Compound & Space group & Method & Result \\
\hline
OsCoNiSi6 & Imm2 & LDA & mean atomic volume 13.4 Å^3/atom \\
InGaAlSb3 & P3m1 & optB88-vdW & formation energy -0.15 eV per atom \\